1. baddeleyite (zirconia), strontium–tantalum complex (Sr_Zr–Ta_Zr), charge 0, spin 1/2, about C1 symmetry, nucleus: Zr with 7 O at 2.04 to 2.31 Å, 3.91 Å from the atom with the most spin: DD-PBE0 on HSE06 geometries (remark: this charge is never the stable one; the isotropic part lacks core polarization) axial ⁹¹Zr hyperfine coupling b (A∥ = a + 2b) -3.58 MHz